Calculated properties

A (010) slab of Fe3Mn [C2/m] (3.6-Å-thick slab) was studied in PET-OMat-S (machine-learned potential), where its surface formation energy equals 2.6 J m-2.

The (100) surface of Rb2PdTe2 [Immm] (4.0 Å film) was studied in LDA, where its surface formation energy equals 0.6 J m-2.